At the DFT (r2SCAN) level, monoclinic Pd₆Mg₅Sc (P2/m, No. 10) (remark: metallic, and in good metals electrons carry most of the heat) shows a ratio of bulk to shear moduli (K/G) of 4.16, a longitudinal sound velocity of 4.47 km/s, a transverse wave speed c_T of 1.91 km/s, a Debye-averaged speed of sound of 2.16 km/s, a T_Debye of 254 K and a minimum lattice thermal conductivity κ_min of 0.72 W/mK.
At the DFT (r2SCAN) level, tetragonal In₃ZnSc₁₂ (P4/mmm, No. 123) (remark: metallic, and in good metals electrons carry most of the heat) shows a ratio of bulk to shear moduli (K/G) of 1.57, a longitudinal sound velocity of 5.22 km/s, a transverse wave speed c_T of 3.06 km/s, a Debye-averaged speed of sound of 3.40 km/s, a T_Debye of 357 K and a minimum lattice thermal conductivity κ_min of 0.79 W/mK.
According to DFT (r2SCAN), monoclinic Ti₂Te (C2/m, No. 12) (remark: metallic, and in good metals electrons carry most of the heat) has a ratio of bulk to shear moduli (K/G) of 1.59, a longitudinal sound velocity of 4.64 km/s, a transverse wave speed c_T of 2.72 km/s, a Debye-averaged speed of sound of 3.01 km/s, a T_Debye of 327 K and a minimum lattice thermal conductivity κ_min of 0.74 W/mK.
According to DFT (r2SCAN), tetragonal Zn₄CuY₅ (P4/mmm, No. 123) (remark: metallic, and in good metals electrons carry most of the heat) has a ratio of bulk to shear moduli (K/G) of 1.83, a longitudinal sound velocity of 4.49 km/s, a transverse wave speed c_T of 2.52 km/s, a Debye-averaged speed of sound of 2.81 km/s, a T_Debye of 297 K and a minimum lattice thermal conductivity κ_min of 0.67 W/mK.